Al₂CoSc (space group Cmcm, #63)
functional: r2SCAN
calculated energy band gap: 0.00 eV